r2SCAN predicts that Cu2Sn (P-3m1) has an enthalpy of formation of 0.21 eV/atom.
r²SCAN+D3(BJ) gives In4AlP4As (Imm2) an enthalpy of formation of -0.41 eV/atom.
PBEsol predicts that LaPd4Au (Cmmm) has an enthalpy of formation of -0.59 eV/atom.
PBEsol predicts that Y4SbS3 (Cmmm) has an enthalpy of formation of -1.87 eV/atom.